Calculated properties

Compound	Symmetry	System	Theory	Remark	Result
amorphous indium gallium zinc oxide with an atomic ratio of In:Ga:Zn = 2:1:3	-	O atom (neighbours Ga at 1.90 Å (which has 4 O), Zn at 2.04 Å (4 O), Zn at 2.19 Å (4 O), In at 2.21 Å (5 O); 2.19 Å from the defect) at an O vacancy (charge 0; the missing O was bonded to 3 In and 1 Zn; nearest metals In at 2.2 Å, In at 2.3 Å, Zn at 2.4 Å, Zn at 3.2 Å and Zn at 3.2 Å)	r2SCAN with a full core hole	such values missed their lab check; a learned potential made the glass; it may ionize in a larger cell; includes a lasting rearrangement of the glass	O K-edge absorption onset shift relative to the same atom without the defect 0.05 eV; change in oxygen K-edge X-ray absorption centroid energy from that of the same atom without the defect -0.31 eV
amorphous indium gallium zinc oxide with an atomic ratio of In:Ga:Zn = 2:3:1	-	Ga atom (neighbours O at 1.84, 1.88 and 1.88 Å; H at 1.54 Å; nearest metal Ga at 2.96 Å; 1.54 Å from the defect) at an O vacancy holding one H (charge -1; as H on metal; the missing O was bonded to 1 In and 2 Ga; nearest metals Ga at 1.7 Å, In at 1.8 Å, Ga at 2.1 Å, Ga at 3.0 Å and Ga at 3.5 Å)	HSE06 ΔSCF on r2SCAN geometries	not checked against measurements; a learned potential made the glass; the structure isn't a minimum in HSE06; metals trap two of the electrons, and in HSE06 such forms are almost never as stable as charge +1; includes a lasting rearrangement of the glass; without the cell's charged background, about 0.2 eV higher per unit of positive charge	ΔEB(Ga 2p) with respect to the pristine-film Ga average 0.18 eV
tetragonal titanium trialuminide	I4/mmm, no. 139	Ir diffusing by the vacancy mechanism, initial Ir substitution on the Al sublattice with an Al vacancy, most stable pair places Ir on a Ti site, chemical-potential bounds set by the pure elements or zero vacancy formation energy, no other compounds considered	DFT (r2SCAN)	this method missed its lab check; diffusion in real samples may be far faster	diffusion activation energy at the equilibrium vacancy concentration under Ti-rich conditions 3.10 eV; diffusion activation energy at the equilibrium vacancy concentration under Al-rich conditions 3.68 eV
initially adsorbate-free 4H-SiC(11-20) bearing 3.7 adsorbed HF per nm²	-	reaction HF(g) → HF(surface, split or whole), 1.07 nm² slab cell	rev-vdW-DF2//r2SCAN+rVV10	r2SCAN+rVV10 missed its lab check on metals	ΔEr averaged over coverage from 0 to this value -3.83 eV; average ΔE of reaction over the coverage range from 0.9 per nm² to the present coverage -3.88 eV
gas-phase reaction Ti(CH3O)Cl3 + CH3OH → Ti(CH3O)2Cl2 + HCl	-	-	transition-state theory with Eckart tunneling on r2SCAN-D4//ωB97X-D3(BJ)	the same calculation in ωB97M-V missed its lab check on rates	log10(k∞/cm³ molecule⁻¹ s⁻¹) at 100 °C -15.4; log10(k∞/cm³ molecule⁻¹ s⁻¹) at 200 °C -15.1; log10(k∞/cm³ molecule⁻¹ s⁻¹) at 300 °C -14.9; log10(k∞/cm³ molecule⁻¹ s⁻¹) at 400 °C -14.8
baddeleyite (zirconium oxide)	-	pair made of Hf at the Zr position and La at the Zr position, charge 0, spin 1/2, about C1 symmetry, nucleus: Zr with 7 O at 2.04 to 2.25 Å, 3.19 Å from the atom with the most spin	DD-PBE0 on HSE06 geometries	a lower, rearranged state exists; the isotropic part lacks core polarization	⁹¹Zr dipolar hyperfine term T (A∥ = a_iso + 2T) 0.14 MHz
rearranged form of amorphous Al2O3 with F, then modified (O replaced by 2 F: 0.9 per nm²)	-	recoil ejection of AlF2 from the surface, 1.11 nm² cell, 0 K, one simulation of a 15.64 eV kick along the outward normal to the whole AlF2 unit, which is anchored by 2 Al-O bonds and whose Al sits 1.32 Å below the top atom	r2SCAN molecular dynamics	a learned potential made the glass	AlF2 displacement along the outward normal at t = 7.93 fs 0.53 Å; AlF2 displacement along the outward normal at t = 16 fs 1.05 Å; AlF2 displacement along the outward normal at t = 24.36 fs 1.54 Å; AlF2 displacement along the outward normal at t = 33.17 fs 2.03 Å; AlF2 displacement along the outward normal at t = 42.67 fs 2.50 Å; AlF2 displacement along the outward normal at t = 55.31 fs 3.06 Å
cubic cobalt metal	Fm-3m, no. 225	atomic oxygen adsorbed on the (111) surface, unreconstructed vicinal (332), close-packed B-type steps (triangular microfacet), terrace width 11.3 Å, one O per 7.3 Å of step length, O in an fcc site at the step, bound to 2 step-edge and 1 terrace Co	DFT (PBEsol)	converged only to about 0.04 eV	ΔΦ relative to the clean surface 0.25 eV
SiF adlayer on the Ir(100) surface	-	slab cell with a surface area of 1.19 nm²	optB88-vdW//rev-vdW-DF2	-	adlayer formation energy per adsorbate at 0.8 nm⁻², from HF(g), SiH4(g) and H2(g) -4.06 eV; adlayer formation energy per adsorbate at 5.0 nm⁻², from HF(g), SiH4(g) and H2(g) -4.15 eV; adlayer formation energy per adsorbate at 7.6 nm⁻², from HF(g), SiH4(g) and H2(g) -4.00 eV; adlayer formation energy per adsorbate at 8.4 nm⁻², from HF(g), SiH4(g) and H2(g) -3.83 eV; adlayer formation energy per adsorbate at 10.1 nm⁻², from HF(g), SiH4(g) and H2(g) -3.56 eV; adlayer formation energy per adsorbate at 10.9 nm⁻², from HF(g), SiH4(g) and H2(g) -3.36 eV
indium(III) phosphide	-	In antisite on the P site, charge state +2, S = 1, approximately C_3v symmetry	hybrid DFT (HSE06)	the ground state is unsure	summed spin population Σρ(In) 1.33 electrons; summed spin population Σρ(P) 0.67 electrons
gaseous MnCp(CO)(NH3)	-	name: ammine(carbonyl)(cyclopentadienyl)manganese	binary-encounter-Bethe (BEB) theory on Hartree-Fock orbitals with an ωB97M-V threshold	not checked against measurements; a ground state's spin is unsure	k_ion (Maxwellian electrons, kBT = 2 eV) 1.3e-15 m³/s; k_ion (Maxwellian electrons, kBT = 3 eV) 6.7e-15 m³/s; k_ion (Maxwellian electrons, kBT = 5 eV) 3.2e-14 m³/s; k_ion (Maxwellian electrons, kBT = 10 eV) 1.4e-13 m³/s
amorphous Ga-Zn oxide (Ga:Zn = 5:1)	-	O atom (bonded to 4 Ga; 3.65 Å from the defect) at interstitial H (charge +1; as a hydroxyl; nearest metals Ga at 2.3 Å, Ga at 2.8 Å, Ga at 2.9 Å, Zn at 2.9 Å and Ga at 3.1 Å)	DFT (r2SCAN)	such values missed their lab check; a learned potential made the glass	C_Q(¹⁷O) 3.26 MHz; EFG asymmetry parameter η 0.63
a 2-atom Ti cluster on bare Si(100), with buckled dimers (p(2×2))	-	lowest form found, unreacted with the surface	rev-vdW-DF2	the same calculation in r2SCAN+rVV10 missed its lab check; may include a change of the surface itself; an atom lies within the surface; the intact adatom is only metastable; rests on an intact structure that is metastable against reacting with the surface; the flat form isn't level	cluster binding energy per atom vs. separated adatoms on the surface (positive = bound) -0.50 eV; energy to remove one atom from the cluster as an isolated adatom -1.00 eV
bare θ-TaN(0001), ending in Ta	-	ordered monolayer of the thiol C8H18S (R-SH → RS* + ½ H2, R = octyl), 4.48 molecules per nm², 1 per cell	optB88-vdW on rev-vdW-DF2 geometries	not checked against measurements; the uncoated surface has a lower, rebuilt form	energy change per molecule on reaction of the gas with the uncoated surface (negative if energy is released) -3.74 eV
tetragonal germanium oxide	-	Cu at the Ge position, N↑ − N↓ equivalent to 3 μB at q = 0 and 2 μB at q = -1	DD-r2SCAN	such values missed their lab check	Eem^vert (e⁻ capture, initial q = 0) 2.71 eV; vertical photoionization energy for hole emission from charge state 0 2.29 eV
Al(CH3)2 adsorbed on Al/Rh-terminated RhAl(110) precovered with 9.9 Al per nm²	-	1.01 nm² cell	RPBE//rev-vdW-DF2	the same calculation in rev-vdW-DF2 missed its lab check on clean surfaces	formation energy relative to Al(s), CH4(g) and H2(g) 1.09 eV; coverage-induced change in adsorption energy from the clean surface (positive if weaker) 0.47 eV
SiH2CH3 adsorbed on Si-terminated tetragonal WSi2(112) precovered with 12.9 O per nm²	-	1.24 nm² cell	optB88-vdW//rev-vdW-DF2	the same calculation in rev-vdW-DF2 missed its lab check on clean surfaces; the surface itself rearranges; an adsorbed state may be short-lived; may include a further rebuilding of the surface	coverage-induced change in adsorption energy from the clean surface (positive if weaker) 0.49 eV
reaction Rh(CH2CHCH2)3* + H* → Rh(CH2CHCH2)2* + CH3CHCH2* on the Rh(100) surface	-	-	harmonic transition-state theory on r2SCAN+rVV10//rev-vdW-DF2	the same calculation in rev-vdW-DF2 missed its lab check on barriers; a bond is so stretched that an adsorbate may be little more than its pieces; the saddle is only one stage's, and another may be higher; the barrier may be far too high, as the path may not begin at the reactant's lowest pose; the path may not begin at the reactant's pose; DFT didn't follow the whole path; the saddle is mainly another motion than the bond's breaking	log10 of the forward rate constant in s⁻¹ at 200 °C, per site at unit coverages 0.1; log10 of the forward rate constant in s⁻¹ at 300 °C, per site at unit coverages 2.3; log10 of the forward rate constant in s⁻¹ at 400 °C, per site at unit coverages 3.9
BCl3(ads) on clean Ni(100)	-	adsorbed without dissociation, 1.04/nm²	r2SCAN+rVV10	at best metastable, as a reacted form is lower in r2SCAN+rVV10	net QTAIM charge of the adsorbate -0.58 e; work function change upon adsorption -0.30 eV; absolute Hirshfeld spin moment of the adsorbate 0.04 Bohr magnetons
Ga_Si near the Si3N4/Al0.25Ga0.75N polar-face interfaces	-	2.8 Å into the amorphous Si3N4 from interface 2, the N face, (000-1), of Al0.25Ga0.75N against Si3N4, at a site bonded to 4 N	hybrid DFT (HSE06)	one site in one model; involves a charge at which the stack's own anions bond to each other; not converged with the cell's size; this method missed its lab check	U_eff = E(q+1) + E(q−1) − 2E(q) at q = 0 -0.70 eV
beta-trisilicon tetranitride	-	pair made of Al at the Si position and a N vacancy, N site type: 3 × Si at mean 1.73 Å, spin polarization 1 μB at q = +1 and 0 μB at q = 0	r2SCAN + one-dimensional multiphonon theory with HSE06 coupling	one charge is never the lowest (negative U); one charge would lose its carrier to a band; from an extrapolated curve; such values missed their lab check badly, and real capture can be far faster	hole-capture cross section of the 0 charge state at 300 K, direct multiphonon process 5.3e-22 cm²
dicobalt hexacarbonyl tert-butylacetylene adsorbed on bare GaN(10-10)	-	coverage 0.55 per nm², reacted: 1 of its Co on 1 Ga, 2 of its C on 1 N, 3 of its O on 1 Ga, rearranged, and in the adsorbate 1 C-C and 1 Co-C bonds formed	HSE06-D3//r2SCAN+rVV10	not checked against measurements; other products may be lower	adsorption energy with surface reaction, referenced to the gas-phase molecule (exothermic negative) -5.21 eV
Zr in place of one Ru atom 2.3 Å below the Ru(10-11) surface	-	-	RPBE on rescaled rev-vdW-DF2 geometries	the same calculation in rev-vdW-DF2 missed its lab check on pure metals	E_f(Zr_Ru) with respect to solid Zr and Ru -0.62 eV; ΔE_seg (this site minus the equivalent site at 4.4 Å depth) -0.22 eV
pristine Ti(0001)	-	ordered monolayer of the carboxylic acid C9H18O2 (R-COOH → RCOO* + ½ H2, R = octyl), packing density 4.49 molecules/nm², 1 per supercell	rev-vdW-DF2	this kind of calculation missed its lab check; r2SCAN+rVV10's magnetism here may be an artefact; such changes were mostly too negative; a carboxylate has bent over, and binds through its carbon too; without spin, though the layer may be magnetic	work-function modification Δϕ due to the coating -1.45 eV